First-principles data

| Crystal | System | Theory | Remark | Result |
|---|---|---|---|---|
| the aqueous cleavage of the Ge-Ge bond of GeH(SiH3)2-GeH3 (a cluster model of SiGe) by F⁻ | 3 further explicit waters, etchant at 1 mol/L, direct path with no adduct | r²SCAN-D4/SMD//B3LYP-D4 | this method missed its lab check | G<sub>rel</sub> of the reactant complex (RC) at 25 °C, with the infinitely separated reactants set to zero 35.5 kJ/mol; Gibbs energy of the first transition state relative to the separated reactants (Ge-F forms, Ge-O forms and Ge-Ge breaks, 25 °C) 155.1 kJ/mol; G<sub>rel</sub> of the intermediate after bond scission and attachment of a new group to the center (25 °C, reference: separated reactants) 147.3 kJ/mol; ΔG of TS2 vs. separated reactants (H transfer, 25 °C) 154.2 kJ/mol; free energy of the product complex with respect to the isolated reactants at 25 °C 79.8 kJ/mol |
| aqueous cleavage of the Si-O bond of SiH(OSiH3)2-OSiH3 (a cluster model of hydrogen silsesquioxane) by water (helped by H3PO4) | 3 added explicit waters, c(etchant) = 1 mol/L, along the associative path | ωB97M-V/SMD//B3LYP-D4 | this method missed its lab check | G<sub>rel</sub> of the reactant complex (RC) at 25 °C, with the infinitely separated reactants set to zero 28.1 kJ/mol; first transition-state free energy referenced to the reactants at infinite separation (silicon–oxygen bond formation, 25 °C) 68.8 kJ/mol; ΔG(INT) vs. separated reactants (adduct, 25 °C) 67.6 kJ/mol; ΔG<sub>TS2</sub> (Si-O breaking + 2 H transfers, T = 25 °C, relative to the free reactants) 81.1 kJ/mol; free energy of the product complex with respect to the isolated reactants at 25 °C 31.0 kJ/mol |
| Si–C scission (cluster: Si(OSiH<sub>3</sub>)(OH)<sub>2</sub>-CH<sub>3</sub>, model for: low-k SiCOH, etchant: aq. F⁻) | 3 added explicit waters, c(etchant) = 1 mol/L, along the associative path | PBE0-D3(BJ)/SMD//B3LYP-D4 | this method missed its lab check | G<sub>rel</sub> of the reactant complex (RC) at 25 °C, with the infinitely separated reactants set to zero 15.4 kJ/mol; first transition-state free energy referenced to the reactants at infinite separation (silicon–fluorine bond formation, 25 °C) 62.7 kJ/mol; ΔG(INT) vs. separated reactants (adduct, 25 °C) 48.0 kJ/mol; Gibbs energy at 25 °C of the second transition state, where the Si–C bond is cleaved and hydrogen is transferred, referenced to infinitely separated reactants 163.1 kJ/mol; free energy of the product complex with respect to the isolated reactants at 25 °C -60.0 kJ/mol |
| Si nitride Si-N bond cleavage by OH⁻ (SiF<sub>3</sub>-NH<sub>2</sub> cluster, aqueous phase) | 3 added explicit waters, c(etchant) = 1 mol/L, along the associative path | DLPNO-CCSD(T)/CBS//B3LYP-D4 plus ωB97M-V/SMD solvation | this method missed its lab check | G<sub>rel</sub> of the reactant complex (RC) at 25 °C, with the infinitely separated reactants set to zero 36.0 kJ/mol; first transition-state free energy referenced to the reactants at infinite separation (silicon–oxygen bond formation, 25 °C) 43.1 kJ/mol; free energy of intermediate 1 (adduct) at 25 °C with respect to the separated reactants 19.6 kJ/mol; relative free energy at 25 °C of the adduct formed as the second intermediate, with the sum of the isolated reactants set to zero -63.8 kJ/mol; G<sub>rel</sub> of the 3rd TS (H transfer, T = 25 °C, zero at separated reactants) -23.3 kJ/mol; Gibbs free energy change for forming the third intermediate (adduct) from the isolated reactants at 25 °C -39.8 kJ/mol |
| the aqueous cleavage of the Si-H bond of Si(OSiH3)3-H (a cluster model of silicon's native oxide) by F⁻ | 3 further explicit waters, etchant at 1 mol/L, associative path | ωB97M-V/SMD//B3LYP-D4 | this method missed its lab check | G<sub>rel</sub> of the reactant complex (RC) at 25 °C, with the infinitely separated reactants set to zero 46.4 kJ/mol; ΔG(INT) vs. separated reactants (adduct, 25 °C) 27.4 kJ/mol; Gibbs energy of the second transition state relative to the separated reactants (Si-O forms, Si-H breaks and 2 H transfers, 25 °C) 78.9 kJ/mol; free energy of the product complex with respect to the isolated reactants at 25 °C -59.0 kJ/mol |
| aqueous Si(OH)<sub>3</sub>-C(SiH<sub>3</sub>)<sub>3</sub> + F⁻ reaction (Si-C cleavage, SiC or SiCO cluster model) | 3 added explicit waters, c(etchant) = 1 mol/L, along the associative path | ωB97M-V/SMD//B3LYP-D4 | this method missed its lab check | G<sub>rel</sub> of the reactant complex (RC) at 25 °C, with the infinitely separated reactants set to zero 5.9 kJ/mol; first transition-state free energy referenced to the reactants at infinite separation (silicon–fluorine bond formation, 25 °C) 44.6 kJ/mol; ΔG(INT) vs. separated reactants (adduct, 25 °C) 38.7 kJ/mol; Gibbs energy at 25 °C of the second transition state, where the Si–C bond is cleaved and hydrogen is transferred, referenced to infinitely separated reactants 77.0 kJ/mol; free energy of the product complex with respect to the isolated reactants at 25 °C -45.7 kJ/mol |
| splitting of SiF<sub>3</sub>–CH<sub>3</sub> (a cluster mimicking low-k organosilica) at the Si–C bond by H<sub>3</sub>PO<sub>4</sub> under aqueous conditions | 3 added explicit waters, c(etchant) = 1 mol/L, along the associative path | ωB97M-V/C-PCM//B3LYP-D4 | this method missed its lab check | G<sub>rel</sub> of the reactant complex (RC) at 25 °C, with the infinitely separated reactants set to zero 37.3 kJ/mol; first transition-state free energy referenced to the reactants at infinite separation (silicon–oxygen bond formation, 25 °C) 40.5 kJ/mol; ΔG(INT) vs. separated reactants (adduct, 25 °C) 48.6 kJ/mol; Gibbs energy of the second transition state relative to the separated reactants (Si-O forms, Si-C breaks and H transfer, 25 °C) 162.8 kJ/mol; free energy of the product complex with respect to the isolated reactants at 25 °C -37.8 kJ/mol |
| Ge–Si bond cleavage in Ge(SiH<sub>3</sub>)(OH)<sub>2</sub>-SiH<sub>3</sub> (SiGe cluster model) by HF with acetic acid in aqueous solution | associative route in 1 M pre-associated etchant with 3 extra explicit solvent waters | ωB97M-V/SMD//B3LYP-D4 | this method missed its lab check | G<sub>rel</sub> of the reactant complex (RC) at 25 °C, with the infinitely separated reactants set to zero 29.4 kJ/mol; relative Gibbs free energy of TS1 (Ge-F bond forming and 2 H transfers, 25 °C, separated reactants set to zero) 75.8 kJ/mol; ΔG(INT) vs. separated reactants (adduct, 25 °C) 48.2 kJ/mol; G<sub>rel</sub> of transition state 2 (H transfer and Ge–Si bond rupture, 25 °C, zero at the isolated reactants) 140.1 kJ/mol; free energy of the product complex with respect to the isolated reactants at 25 °C -21.3 kJ/mol |
| the aqueous cleavage of the Si-O bond of Si(CH3)3-OSiH3 (a cluster model of a low-k organosilicate) by water (helped by H3PO4) | 3 further explicit waters, etchant at 1 mol/L, direct path with no adduct | ωB97M-V/C-PCM//B3LYP-D4 | this method missed its lab check | G<sub>rel</sub> of the reactant complex (RC) at 25 °C, with the infinitely separated reactants set to zero 24.7 kJ/mol; ΔG‡ relative to separated reactants (Si-O forming, Si-O breaking, 2 H transfers, 25 °C) 110.5 kJ/mol; free energy of the product complex with respect to the isolated reactants at 25 °C 31.3 kJ/mol |
| the aqueous cleavage of the Ge-Si bond of Ge(OSiH3)(SiH3)2-SiH3 (a cluster model of SiGe under its native oxide) by HF | 3 further explicit waters, etchant at 1 mol/L, direct path with no adduct | LC-ωPBE-D3(BJ)/SMD//B3LYP-D4 | this method missed its lab check | G<sub>rel</sub> of the reactant complex (RC) at 25 °C, with the infinitely separated reactants set to zero 26.8 kJ/mol; free-energy barrier from the separated reactants at 25 °C for forming Ge–F and breaking Ge–Si with 3 H transfers 162.8 kJ/mol; free energy of the product complex with respect to the isolated reactants at 25 °C 10.3 kJ/mol |
| breaking of the silicon-silicon bond in SiF<sub>3</sub>-SiH<sub>3</sub> (a molecular model of silicon) by the HF<sub>2</sub>⁻ ion in water | 3 added explicit waters, c(etchant) = 1 mol/L, along the associative path | ωB97M-V/C-PCM//B3LYP-D4 | this method missed its lab check | G<sub>rel</sub> of the reactant complex (RC) at 25 °C, with the infinitely separated reactants set to zero 18.3 kJ/mol; free energy of intermediate 1 (adduct) at 25 °C with respect to the separated reactants -10.7 kJ/mol; relative Gibbs energy of TS2 (Si-F formation and H transfer, 25 °C, separated reactants = 0) 9.5 kJ/mol; relative free energy at 25 °C of the adduct formed as the second intermediate, with the sum of the isolated reactants set to zero 3.1 kJ/mol; Gibbs energy of the third transition state relative to the separated reactants (Si-Si breaks and H transfer, 25 °C) 53.4 kJ/mol; free energy of the product complex with respect to the isolated reactants at 25 °C -154.0 kJ/mol |
| hydrolytic cleavage by H<sub>3</sub>O⁺(aq) of the Si–O bond in SiF<sub>3</sub>-OH | 3 added explicit waters, c(etchant) = 1 mol/L, along the associative path | ωB97M-V/SMD//B3LYP-D4 | this method missed its lab check; probably too high, as the hydronium must stay beside the bond | G<sub>rel</sub> of the reactant complex (RC) at 25 °C, with the infinitely separated reactants set to zero 30.7 kJ/mol; first transition-state free energy referenced to the reactants at infinite separation (silicon–oxygen bond formation, 25 °C) 52.4 kJ/mol; free energy of intermediate 1 (adduct) at 25 °C with respect to the separated reactants 45.9 kJ/mol; G<sub>rel</sub> of the 2nd TS (2 H transfers, T = 25 °C, zero at isolated reactants) 70.3 kJ/mol; relative free energy at 25 °C of the adduct formed as the second intermediate, with the sum of the isolated reactants set to zero 45.3 kJ/mol; Gibbs free energy change from the isolated reactants to transition state 3 (silicon–oxygen bond scission) at 25 °C 53.8 kJ/mol |
| Ga-O bond breaking by acid hydrolysis (H<sub>3</sub>O⁺, aqueous) in the Ga(OH)F(H<sub>2</sub>O)-OGa(OH)<sub>2</sub>(H<sub>2</sub>O) cluster model of Ga<sub>2</sub>O<sub>3</sub> | hydrolytic pathway, 1 M etchant, 3 added explicit waters | PBE0-D3(BJ)/SMD//B3LYP-D4 | this method missed its lab check; includes the metal's uptake of water; the metal may hold too few waters; forms with a further bridge, which can be much lower, were left out | G<sub>rel</sub> of the reactant complex (RC) at 25 °C, with the infinitely separated reactants set to zero -12.6 kJ/mol; relative Gibbs free energy of the Ga–O cleavage TS at 25 °C (separated reactants = 0) 21.9 kJ/mol; free energy of the product complex with respect to the isolated reactants at 25 °C -12.2 kJ/mol |
| cleavage of the Si–N bond by aqueous OH⁻ in the Si(NH<sub>2</sub>)<sub>3</sub>-N(CH<sub>3</sub>)<sub>2</sub> cluster model of SiCN | 3 added explicit waters, c(etchant) = 1 mol/L, along the associative path | PBE0-D3(BJ)/SMD//B3LYP-D4 | this method missed its lab check | G<sub>rel</sub> of the reactant complex (RC) at 25 °C, with the infinitely separated reactants set to zero 30.7 kJ/mol; Gibbs free energy difference ΔG at 25 °C of transition state 1 (Si-O formation accompanied by H transfer) with respect to the sum of the isolated reactants 69.9 kJ/mol; free energy of intermediate 1 (adduct) at 25 °C with respect to the separated reactants 49.8 kJ/mol; relative free energy at 25 °C of the adduct formed as the second intermediate, with the sum of the isolated reactants set to zero 20.2 kJ/mol; Gibbs free energy change from the isolated reactants to transition state 3 (silicon–nitrogen bond scission) at 25 °C 24.3 kJ/mol; free energy of the product complex with respect to the isolated reactants at 25 °C -42.9 kJ/mol |
| the aqueous cleavage of the B-N bond of B(OH)2-NHB(NH2)2 (a cluster model of boron nitride) by HF2⁻ | 3 further explicit waters, etchant at 1 mol/L, associative path | r²SCAN-D4/SMD//B3LYP-D4 | this method missed its lab check | G<sub>rel</sub> of the reactant complex (RC) at 25 °C, with the infinitely separated reactants set to zero 16.3 kJ/mol; first transition-state free energy referenced to the reactants at infinite separation (boron–fluorine bond formation, 25 °C) 51.4 kJ/mol; free energy of intermediate 1 (adduct) at 25 °C with respect to the separated reactants 25.5 kJ/mol; G<sub>rel</sub> of the 2nd TS (2 H transfers, T = 25 °C, zero at isolated reactants) 41.4 kJ/mol; relative free energy at 25 °C of the adduct formed as the second intermediate, with the sum of the isolated reactants set to zero 0.3 kJ/mol; Gibbs free energy change from the isolated reactants to transition state 3 (boron–nitrogen bond scission) at 25 °C 18.8 kJ/mol |
| the aqueous cleavage of the Si-N bond of SiF3-N(SiH3)2 (a cluster model of silicon nitride) by HF with HCl | 3 further explicit waters, etchant at 1 mol/L, its parts already together, associative path | r²SCAN-D4/SMD//B3LYP-D4 | this method missed its lab check | G<sub>rel</sub> of the reactant complex (RC) at 25 °C, with the infinitely separated reactants set to zero 30.2 kJ/mol; first transition-state free energy referenced to the reactants at infinite separation (silicon–fluorine bond formation, 25 °C) 41.0 kJ/mol; free energy of intermediate 1 (adduct) at 25 °C with respect to the separated reactants 28.8 kJ/mol; ΔG of TS2 vs. separated reactants (H transfer, 25 °C) 31.4 kJ/mol; relative free energy at 25 °C of the adduct formed as the second intermediate, with the sum of the isolated reactants set to zero 0.0 kJ/mol; relative Gibbs energy of TS3 at 25 °C (Si-O bond formation and H transfer, separated reactants = 0) 9.7 kJ/mol |
| the aqueous cleavage of the Si-O bond of Si(OH)2F-OSiH3 (a cluster model of SiO2) by HF with H3PO4 | 3 further explicit waters, etchant at 1 mol/L, its parts already together, associative path | PBE0-D3(BJ)/SMD//B3LYP-D4 | this method missed its lab check | G<sub>rel</sub> of the reactant complex (RC) at 25 °C, with the infinitely separated reactants set to zero 15.3 kJ/mol; first transition-state free energy referenced to the reactants at infinite separation (silicon–fluorine bond formation, 25 °C) 45.4 kJ/mol; free energy of intermediate 1 (adduct) at 25 °C with respect to the separated reactants 23.8 kJ/mol; ΔG of TS2 vs. separated reactants (H transfer, 25 °C) 36.1 kJ/mol; relative free energy at 25 °C of the adduct formed as the second intermediate, with the sum of the isolated reactants set to zero 28.9 kJ/mol; free energy of the product complex with respect to the isolated reactants at 25 °C 22.3 kJ/mol |
| aqueous cleavage of the Si-O bond of Si((CH2)3NH2)(OH)2-OSiH3 (a cluster model of a low-k film or a silane's monolayer) by water | 3 additional explicit water molecules, pure water, associative mechanism | ωB97M-V/C-PCM//B3LYP-D4 | this method missed its lab check | G<sub>rel</sub> of the reactant complex (RC) at 25 °C, with the infinitely separated reactants set to zero 12.5 kJ/mol; first transition-state free energy referenced to the reactants at infinite separation (silicon–oxygen bond formation, 25 °C) 63.3 kJ/mol; free energy of intermediate 1 (adduct) at 25 °C with respect to the separated reactants 61.9 kJ/mol; relative free energy at 25 °C of the adduct formed as the second intermediate, with the sum of the isolated reactants set to zero 52.7 kJ/mol; Gibbs free energy change from the isolated reactants to transition state 3 (silicon–oxygen bond scission) at 25 °C 63.0 kJ/mol; free energy of the product complex with respect to the isolated reactants at 25 °C 19.2 kJ/mol |
| the aqueous cleavage of the Si-N bond of SiF2-NH in the ring SiF2NH(SiH2NH)2 (a cluster model of silicon nitride) by OH⁻ | 3 further explicit waters, etchant at 1 mol/L, associative path | r²SCAN-D4/SMD//B3LYP-D4 | this method missed its lab check | G<sub>rel</sub> of the reactant complex (RC) at 25 °C, with the infinitely separated reactants set to zero 23.4 kJ/mol; first transition-state free energy referenced to the reactants at infinite separation (silicon–oxygen bond formation, 25 °C) 49.4 kJ/mol; free energy of intermediate 1 (adduct) at 25 °C with respect to the separated reactants -25.6 kJ/mol; ΔG of TS2 vs. separated reactants (H transfer, 25 °C) 2.2 kJ/mol; relative free energy at 25 °C of the adduct formed as the second intermediate, with the sum of the isolated reactants set to zero -0.1 kJ/mol; free energy of the product complex with respect to the isolated reactants at 25 °C -78.8 kJ/mol |
| the aqueous cleavage of the Ge-Si bond of Ge(SiH3)(OH)2-SiH3 (a cluster model of SiGe) by water | 3 further explicit waters, in pure water, associative path | r²SCAN-D4/SMD//B3LYP-D4 | this method missed its lab check | G<sub>rel</sub> of the reactant complex (RC) at 25 °C, with the infinitely separated reactants set to zero 3.3 kJ/mol; free energy of intermediate 1 (adduct) at 25 °C with respect to the separated reactants 85.2 kJ/mol; ΔG<sub>TS2</sub> relative to the free reactants (Ge-Si breaking, T = 25 °C) 147.4 kJ/mol; Gibbs energy of the 2nd intermediate with respect to the infinitely separated reactants at 25 °C (bond ruptured, new group attached to the centre) 138.3 kJ/mol; free energy of the product complex with respect to the isolated reactants at 25 °C -11.2 kJ/mol |
| acid-assisted Si–Cl hydrolysis of SiCl(OH)<sub>2</sub>-Cl in water (acid: H<sub>3</sub>O⁺) | 3 added explicit waters, c(etchant) = 1 mol/L, along the associative path | LC-ωPBE-D3(BJ)/SMD//B3LYP-D4 | this method missed its lab check; probably too high, as the hydronium must stay beside the bond | G<sub>rel</sub> of the reactant complex (RC) at 25 °C, with the infinitely separated reactants set to zero 34.0 kJ/mol; first transition-state free energy referenced to the reactants at infinite separation (silicon–oxygen bond formation, 25 °C) 71.1 kJ/mol; ΔG(INT) vs. separated reactants (adduct, 25 °C) 60.4 kJ/mol; G<sub>rel</sub> of transition state 2 (H transfer and Si–Cl bond rupture, 25 °C, zero at the isolated reactants) 63.1 kJ/mol; free energy of the product complex with respect to the isolated reactants at 25 °C 33.5 kJ/mol |
| the aqueous cleavage of the B-O bond of B(OH)2-OSi(OH)3 (a cluster model of borosilicate glass) by acid hydrolysis with H3O⁺ | no further explicit waters, etchant at 1 mol/L, associative path | ωB97M-V/SMD//B3LYP-D4 | this method missed its lab check; with so few waters the separated reactants lie too high, so the etchant seems too reactive | G<sub>rel</sub> of the reactant complex (RC) at 25 °C, with the infinitely separated reactants set to zero -8.5 kJ/mol; first transition-state free energy referenced to the reactants at infinite separation (boron–oxygen bond formation, 25 °C) 67.9 kJ/mol; ΔG(INT) vs. separated reactants (adduct, 25 °C) 51.8 kJ/mol; free energy of the product complex with respect to the isolated reactants at 25 °C 17.1 kJ/mol |
| aqueous cleavage of the Hf-O bond of Hf(OH)3-OZr(OH)3 (a cluster model of doped or mixed HfO2) by HF with H3O⁺ | via initial addition of the incoming ligand to the metal, 1 M etchant as a preformed complex, 3 added explicit waters | ωB97M-V/C-PCM//B3LYP-D4 | this method missed its lab check; includes the metal's uptake of water; the metal may hold too few waters; forms with a further bridge, which can be much lower, were left out | G<sub>rel</sub> of the reactant complex (RC) at 25 °C, with the infinitely separated reactants set to zero -154.7 kJ/mol; first transition-state free energy referenced to the reactants at infinite separation (hafnium–fluorine bond formation, 25 °C) -146.7 kJ/mol; G<sub>rel</sub> of the 1st intermediate (intact bond, new metal-bound group other than H2O, T = 25 °C, referenced to separated reactants) -237.1 kJ/mol; G<sub>rel</sub> of the 2nd TS (2 H transfers, T = 25 °C, zero at isolated reactants) -159.4 kJ/mol; Gibbs energy of the 2nd intermediate with respect to the infinitely separated reactants at 25 °C (bond retained, new group other than water coordinated to the metal) -245.6 kJ/mol; Gibbs free energy change from the isolated reactants to transition state 3 (hafnium–oxygen bond scission) at 25 °C -156.2 kJ/mol |
| the aqueous cleavage of the Si-N bond of Si(NH2)2(OH)-NH2 (a cluster model of silicon nitride) by water | 3 further explicit waters, in pure water, associative path | DLPNO-CCSD(T)/CBS//B3LYP-D4 plus ωB97M-V/SMD solvation | this method missed its lab check | G<sub>rel</sub> of the reactant complex (RC) at 25 °C, with the infinitely separated reactants set to zero 12.1 kJ/mol; relative Gibbs free energy of TS1 (Si-O bond forming and 2 H transfers, 25 °C, separated reactants set to zero) 66.7 kJ/mol; ΔG(INT) vs. separated reactants (adduct, 25 °C) -7.2 kJ/mol; ΔG<sub>TS2</sub> relative to the free reactants (Si-N breaking, T = 25 °C) 0.2 kJ/mol; free energy of the product complex with respect to the isolated reactants at 25 °C -60.7 kJ/mol |
| the aqueous cleavage of the Zr-N bond of Zr(OH)3-NHZr(OH)3 (a cluster model of the oxidised surface of a nitride of Zr) by HF2⁻ | 3 further explicit waters, etchant at 1 mol/L, a path on which the metal first binds the new group | PBE0-D3(BJ)/SMD//B3LYP-D4 | this method missed its lab check; includes the metal's uptake of water; the metal may hold too few waters; forms with a further bridge, which can be much lower, were left out | G<sub>rel</sub> of the reactant complex (RC) at 25 °C, with the infinitely separated reactants set to zero -87.9 kJ/mol; first transition-state free energy referenced to the reactants at infinite separation (zirconium–fluorine bond formation, 25 °C) -73.9 kJ/mol; G<sub>rel</sub> of the 1st intermediate (intact bond, new metal-bound group other than H2O, T = 25 °C, referenced to separated reactants) -135.6 kJ/mol; Gibbs free energy change ΔG on going from the separated reactants to the second TS (Zr–F bond formation) at 25 °C -111.2 kJ/mol; Gibbs energy of the 2nd intermediate with respect to the infinitely separated reactants at 25 °C (bond retained, new group other than water coordinated to the metal) -178.1 kJ/mol; free energy of the product complex with respect to the isolated reactants at 25 °C -191.8 kJ/mol |
| aq. H<sub>2</sub>O<sub>2</sub> oxidation of GeH(OH)<sub>2</sub>-SiH<sub>3</sub> (Ge-Si bond, SiGe cluster model) | 3 additional explicit water molecules, 1 M etchant, stepwise oxidation | PBE0-D3(BJ)/SMD//B3LYP-D4 | this method missed its lab check | G<sub>rel</sub> of the reactant complex (RC) at 25 °C, with the infinitely separated reactants set to zero 15.4 kJ/mol; IM1 Gibbs energy minus the sum of the isolated reactant Gibbs energies (bond unbroken, T = 25 °C) 73.0 kJ/mol; G<sub>rel</sub> of transition state 2 (H transfer and Ge–Si bond rupture, 25 °C, zero at the isolated reactants) 85.0 kJ/mol; relative Gibbs free energy of intermediate 2 at 25 °C (bond broken and not replaced, separated reactants = 0) 42.6 kJ/mol; Gibbs energy of the third intermediate relative to the separated reactants (with the bond broken and nothing in its place, 25 °C) 51.7 kJ/mol; Gibbs energy of the fourth transition state relative to the separated reactants (Si-O breaks and 3 H transfers, 25 °C) 68.9 kJ/mol |
| breaking of the Si-N bond in a cluster model of SiCN, Si(NH<sub>2</sub>)<sub>3</sub>-NHSi(CH<sub>3</sub>)<sub>3</sub>, on reaction with H<sub>3</sub>PO<sub>4</sub> in the aqueous phase | 3 added explicit waters, c(etchant) = 1 mol/L, along the associative path | ωB97M-V/C-PCM//B3LYP-D4 | this method missed its lab check | G<sub>rel</sub> of the reactant complex (RC) at 25 °C, with the infinitely separated reactants set to zero -10.4 kJ/mol; first transition-state free energy referenced to the reactants at infinite separation (silicon–oxygen bond formation, 25 °C) 22.2 kJ/mol; free energy of intermediate 1 (adduct) at 25 °C with respect to the separated reactants 3.3 kJ/mol; relative free energy at 25 °C of the adduct formed as the second intermediate, with the sum of the isolated reactants set to zero -23.7 kJ/mol; Gibbs free energy change for forming the third intermediate (adduct) from the isolated reactants at 25 °C -34.1 kJ/mol; ΔG(isolated reactants → H-transfer TS4) at 25 °C -27.2 kJ/mol |
| breaking of the Si-Ge bond in a cluster model of SiGe, Si(GeH<sub>3</sub>)<sub>2</sub>F-GeH<sub>3</sub>, on reaction with HF in the aqueous phase | 3 added explicit waters, c(etchant) = 1 mol/L, along the associative path | ωB97M-V/SMD//B3LYP-D4 | this method missed its lab check | G<sub>rel</sub> of the reactant complex (RC) at 25 °C, with the infinitely separated reactants set to zero 28.2 kJ/mol; relative Gibbs free energy of TS1 (Si-F bond forming and 2 H transfers, 25 °C, separated reactants set to zero) 36.3 kJ/mol; ΔG(INT) vs. separated reactants (adduct, 25 °C) 27.8 kJ/mol; G<sub>rel</sub> of transition state 2 (H transfer and Si–Ge bond rupture, 25 °C, zero at the isolated reactants) 77.3 kJ/mol; free energy of the product complex with respect to the isolated reactants at 25 °C -63.2 kJ/mol |
| aqueous-phase Si–H scission by HF<sub>2</sub>⁻ in the Si(SiH<sub>3</sub>)(OH)<sub>2</sub>-H cluster model of Si | 3 added explicit waters, c(etchant) = 1 mol/L, along the associative path | ωB97M-V/SMD//B3LYP-D4 | this method missed its lab check | G<sub>rel</sub> of the reactant complex (RC) at 25 °C, with the infinitely separated reactants set to zero 8.6 kJ/mol; first transition-state free energy referenced to the reactants at infinite separation (silicon–fluorine bond formation, 25 °C) 49.1 kJ/mol; ΔG(INT) vs. separated reactants (adduct, 25 °C) 23.5 kJ/mol; Gibbs energy change from the separated reactants to transition state 2 (Si–H bond scission accompanied by hydrogen transfer) at 25 °C 46.9 kJ/mol; free energy of the product complex with respect to the isolated reactants at 25 °C -86.8 kJ/mol |
| aqueous cleavage of the Si-O bond of Si(OPO(OH)2)(OSiH3)2-OSiH3 (a cluster model of SiO2) by H3PO4 | 3 added explicit waters, c(etchant) = 1 mol/L, along the associative path | PBE0-D3(BJ)/SMD//B3LYP-D4 | this method missed its lab check | G<sub>rel</sub> of the reactant complex (RC) at 25 °C, with the infinitely separated reactants set to zero -18.1 kJ/mol; free energy of intermediate 1 (adduct) at 25 °C with respect to the separated reactants 15.1 kJ/mol; relative free energy at 25 °C of the adduct formed as the second intermediate, with the sum of the isolated reactants set to zero 24.9 kJ/mol; Gibbs free energy change for forming the third intermediate (adduct) from the isolated reactants at 25 °C 21.3 kJ/mol; Gibbs free energy change from the isolated reactants to transition state 3 (silicon–oxygen bond scission) at 25 °C 30.6 kJ/mol; free energy of the product complex with respect to the isolated reactants at 25 °C -9.4 kJ/mol |
| H<sub>3</sub>PO<sub>4</sub>-facilitated water attack on cluster-modeled SiO<sub>2</sub> (SiF<sub>3</sub>-OSi(OH)<sub>3</sub>) with Si-O bond rupture in an aqueous medium | 3 added explicit waters, c(etchant) = 1 mol/L, along the associative path | r²SCAN-D4/SMD//B3LYP-D4 | this method missed its lab check | G<sub>rel</sub> of the reactant complex (RC) at 25 °C, with the infinitely separated reactants set to zero 3.4 kJ/mol; free energy of intermediate 1 (adduct) at 25 °C with respect to the separated reactants 4.4 kJ/mol; Gibbs free energy change ΔG on going from the separated reactants to the second TS (Si–O bond formation) at 25 °C 30.3 kJ/mol; relative free energy at 25 °C of the adduct formed as the second intermediate, with the sum of the isolated reactants set to zero 16.7 kJ/mol; Gibbs free energy change for forming the third intermediate (adduct) from the isolated reactants at 25 °C 25.2 kJ/mol; Gibbs free energy of the fourth transition state (Si-O bond cleavage) relative to the separated reactants at 25 °C 35.7 kJ/mol |
| cleavage of the Si–Sn bond by aqueous OH⁻ in the SiF<sub>3</sub>-SnH<sub>3</sub> cluster model of SiGeSn | 3 added explicit waters, c(etchant) = 1 mol/L, along the associative path | ωB97M-V/C-PCM//B3LYP-D4 | this method missed its lab check | G<sub>rel</sub> of the reactant complex (RC) at 25 °C, with the infinitely separated reactants set to zero 40.5 kJ/mol; free energy of intermediate 1 (adduct) at 25 °C with respect to the separated reactants -80.2 kJ/mol; ΔG<sub>TS2</sub> relative to the free reactants (Si-Sn breaking, T = 25 °C) -69.7 kJ/mol; Gibbs energy of the 2nd intermediate with respect to the infinitely separated reactants at 25 °C (bond ruptured, new group attached to the centre) -85.4 kJ/mol; ΔG(isolated reactants → TS3) at 25 °C with the Si-O bond forming in TS3 -81.7 kJ/mol; relative Gibbs energy of IM3 at 25 °C (bond broken, new group bound to the center, separated reactants = 0) -91.7 kJ/mol |